Simulation summary

We ran transition-state theory on r2SCAN+rVV10 on the reaction O-H* + Hf(MeCp)2Me(OMe) → O-Hf(MeCp)2(OMe)* + CH4 (Hf(MeCp)2Me(OMe) = methoxo(methyl)bis(methylcyclopentadienyl)hafnium) at a full inhibitor layer of trimethoxy(propyl)silane (bound by Si(nPr)(OMe)3 + H* → SiC5H13O2* + CH4O; 2.8 per nm²), less one molecule per cell, on amorphous SiO2 with 4.1 OH per nm² (1.45 nm² cell, gas at 10 Pa) (remark: not checked against measurements; an unconfirmed saddle; one patch of a glass that a learned potential made; the slab has a lower form; with estimated vibrations) and found that its log10 of the prefactor of the reaction from the adsorbed state in s⁻¹ (250 °C) is 12.0 and its log10 of the rate constant of the reaction from the adsorbed state in s⁻¹ (250 °C) is 2.1.